First-principles data

PBEsol predicts that Si: silicon with 3 O and 1 H added, in charge state +1, structure d46019 has an E − E_initial of -0.90 eV.